Computed values

Ti3AuH3 in Pm-3n, (110) surface, ending in TiH over TiH and TiH by r2SCAN → E<sub>vac</sub> − E<sub>F</sub> 3.3 eV